Calculated properties

HSE06 predicts that P_{O} in anticotunnite dilithium oxide (25% P) (remark: doubtful) has a total magnetic moment per cell of 0.200 Bohr magnetons and a largest local magnetic moment (spin contribution) of 0.094 Bohr magnetons.

r2SCAN predicts that Co substituting for Cu in CuBS2 (I-42d) (1 in 8) has a total magnetic moment per cell of 2 Bohr magnetons and a largest local magnetic moment (spin contribution) of 1.734 Bohr magnetons.

LDA gives a neutral Cl vacancy (2-fold site) in GeFCl (P1) (36-atom cell) a total magnetic moment per cell of 1 Bohr magnetons and a largest local magnetic moment (spin contribution) of 0.397 Bohr magnetons.

r2SCAN gives N_{O} (site 6 of 7) in monoclinic Zn₂SeMoO₇ (P2₁, monoclinic) (1 in 28) a total magnetic moment per cell of 1 Bohr magnetons and a largest local magnetic moment (spin contribution) of 0.626 Bohr magnetons.

WC gives a neutral Y-on-In antisite (site 1 of 2) in KYIn2I6 (R3) (30-atom cell) a total magnetic moment per cell of 2 Bohr magnetons and a largest local magnetic moment (spin contribution) of 0.484 Bohr magnetons.

PBEsol gives P substituting for O (next to 4 La) in La2Zr2O7 (Fd-3m) (1 in 28) a total magnetic moment per cell of 0.999 Bohr magnetons and a largest local magnetic moment (spin contribution) of 0.297 Bohr magnetons.

PBEsol predicts that neutral Hᵢ in hexagonal KHBr₂ (P6₃/mmc, hexagonal) (32-atom cell) (remark: doubtful: two programs disagree under PBEsol) has a total magnetic moment per cell of 1 Bohr magnetons and a largest local magnetic moment (spin contribution) of 0.407 Bohr magnetons.

r2SCAN predicts that Sn_{In} in orthorhombic InAl₂NP₂ (Imm2, orthorhombic) (1 in 5) (remark: doubtful: the moment doesn't fit the electron count, so bands are partly filled on this k-mesh) has a total magnetic moment per cell of 0.778 Bohr magnetons and a largest local magnetic moment (spin contribution) of 0.110 Bohr magnetons.

PBEsol predicts that Cl substituting for Se in K2AgVSe4 (Fddd) (1 in 16) (remark: doubtful: it relaxed to a cell whose proportions differ from the given one's by over 8%) has a total magnetic moment per cell of 1 Bohr magnetons and a largest local magnetic moment (spin contribution) of 0.894 Bohr magnetons.

PBEsol predicts that Al_{Ge} in orthorhombic ZrGeSiN₄ (I2₁2₁2₁, orthorhombic) (1 in 4) (remark: doubtful: the moment doesn't fit the electron count, so bands are partly filled on this k-mesh) has a total magnetic moment per cell of 0.740 Bohr magnetons and a largest local magnetic moment (spin contribution) of 0.081 Bohr magnetons.

PBEsol predicts that neutral Kᵢ in trigonal KCdSbCl₆ (P312, trigonal) (27-atom cell) (remark: doubtful: two programs disagree under PBEsol) has a total magnetic moment per cell of 1 Bohr magnetons and a largest local magnetic moment (spin contribution) of 0.446 Bohr magnetons.

r2SCAN predicts that Sc_{Ba} in cubic perovskite barium zirconium oxide (1 in 8) (remark: doubtful) has a total magnetic moment per cell of 0.956 Bohr magnetons.

PBEsol gives a vanadium-on-Si substitution in orthorhombic ordered Si₀.₅Ge₀.₅O₂ (Cmmm, orthorhombic) (1 in 4) a total magnetic moment per cell of 1 Bohr magnetons and a largest local magnetic moment (spin contribution) of 0.960 Bohr magnetons.

PBEsol predicts that neutral V_{Rb} in monoclinic rubidium copper trichloride (RbCuCl₃) (C2/c, monoclinic) (40-atom cell) has a total magnetic moment per cell of 7 Bohr magnetons and a largest local magnetic moment (spin contribution) of 0.502 Bohr magnetons.

r2SCAN gives B_{Si} in γ-YDS (1 in 8) a total magnetic moment per cell of 1 Bohr magnetons and a largest local magnetic moment (spin contribution) of 0.464 Bohr magnetons.

PBEsol predicts that N_{S} in trigonal RbTlS (rubidium thallium sulfide) (P3m1, trigonal) (1 in 9) has a total magnetic moment per cell of 1 Bohr magnetons and a largest local magnetic moment (spin contribution) of 0.627 Bohr magnetons.

r²SCAN+D3(BJ) predicts that Bi_{Zn} in tetragonal ZnAl₂GeN₄ (I4̄2m, tetragonal) (1 in 5) (remark: doubtful) has a total magnetic moment per cell of 0.426 Bohr magnetons and a largest local magnetic moment (spin contribution) of 0.038 Bohr magnetons.

r2SCAN gives neutral Al_{As} (site 3 of 5) in monoclinic ordered In₀.₄Al₀.₆As (Cm, monoclinic) (30-atom cell) (remark: doubtful: the moment doesn't fit the electron count, so bands are partly filled on this k-mesh) a total magnetic moment per cell of 0.900 Bohr magnetons and a largest local magnetic moment (spin contribution) of 0.163 Bohr magnetons.

r²SCAN+D3(BJ)-ATM gives neutral V_{Sc} (site 1 of 2) in monoclinic ordered ScTa₀.₅Nb₀.₅O₄ (C2, monoclinic) (24-atom cell) a total magnetic moment per cell of 3 Bohr magnetons and a largest local magnetic moment (spin contribution) of 0.639 Bohr magnetons.

PBEsol predicts that Ni_{Cd} in tetragonal Cu₂CdGeTe₄ (I4̄2m, tetragonal) (1 in 4) (remark: doubtful: the moment doesn't fit the electron count, so bands are partly filled on this k-mesh) has a total magnetic moment per cell of 0.592 Bohr magnetons and a largest local magnetic moment (spin contribution) of 0.228 Bohr magnetons.

LDA gives Ni substituting for Zn (site 2 of 2) in MgZn3O4 (C2/m) (16.7% Ni) a total magnetic moment per cell of 2.016 Bohr magnetons and a largest local magnetic moment (spin contribution) of 1.550 Bohr magnetons.

DD-RSH-CAM predicts that Ag substituting for Ca in CaCdC2O6 (R-3) (1 in 4) has a total magnetic moment per cell of 1 Bohr magnetons and a largest local magnetic moment (spin contribution) of 0.757 Bohr magnetons.

HSE06 gives Sb substituting for W in WMo2VTe8 (P-6m2) (1 in 4) (remark: doubtful) a total magnetic moment per cell of 5 Bohr magnetons.

r2SCAN gives neutral Fᵢ in monoclinic strontium orthogermanate (Sr₂GeO₄) (P2₁/m, monoclinic) (28-atom cell) a total magnetic moment per cell of 1 Bohr magnetons and a largest local magnetic moment (spin contribution) of 0.463 Bohr magnetons.

SCAN+rVV10 predicts that neutral V_{In} (site 2 of 2) in tetragonal cadmium indium selenide (CdIn₂Se₄) (I4̄2m, tetragonal) (28-atom cell) has a total magnetic moment per cell of 1 Bohr magnetons and a largest local magnetic moment (spin contribution) of 0.245 Bohr magnetons.

HSE06 gives Zn_{Co} in L12-ordered CoPt₃ (1 in 8) (remark: doubtful) a total magnetic moment per cell of 22.75 Bohr magnetons.

r²SCAN+D4 gives neutral V_{P} (site 2 of 6) in rhombohedral GaAl₆P₆As (R3m, rhombohedral) (42-atom cell) (remark: doubtful: the moment doesn't fit the electron count, so bands are partly filled on this k-mesh) a total magnetic moment per cell of 0.875 Bohr magnetons and a largest local magnetic moment (spin contribution) of 0.095 Bohr magnetons.

PBEsol predicts that neutral V_{Na} (site 1 of 2) in monoclinic Na₂ZnO₂ (sodium zinc oxide) (P2₁/c, monoclinic) (40-atom cell) (remark: doubtful: the moment doesn't fit the electron count, so bands are partly filled on this k-mesh) has a total magnetic moment per cell of 0.618 Bohr magnetons and a largest local magnetic moment (spin contribution) of 0.112 Bohr magnetons.

SCAN0 predicts that Br_{Se} (next to 3 Cd and 1 Zn) in trigonal Cd₂ZnSeTe₂ (P3m1, trigonal) (1 in 6) (remark: doubtful: a missing or small moment may come from starting with too little spin, or none) has a total magnetic moment per cell of 0.000 Bohr magnetons and a largest local magnetic moment (spin contribution) of 0.000 Bohr magnetons.

LDA gives neutral V_{In} in cubic Cs₂InCrI₆ (cesium indium chromium iodide) (Fm3̄m, cubic) (40-atom cell) (remark: not the ground state; doubtful: the moment doesn't fit the electron count, so bands are partly filled on this k-mesh) a total magnetic moment per cell of 12.25 Bohr magnetons and a largest local magnetic moment (spin contribution) of 3.411 Bohr magnetons.

BLYP gives Zr_{Ti} in inverse spinel dicobalt titanate (Imma, orthorhombic) (1 in 4) (remark: not the ground state) a total magnetic moment per cell of 24 Bohr magnetons and a largest local magnetic moment (spin contribution) of 2.546 Bohr magnetons.

HSE06 gives Ga substituting for V in Mg2VO4 (Fd-3m) (1 in 4) a total magnetic moment per cell of 2 Bohr magnetons and a largest local magnetic moment (spin contribution) of 0.938 Bohr magnetons.